thiogallate-type Al2CdS4
functional: r2SCAN
magnetic moment: 0.00 μB per atom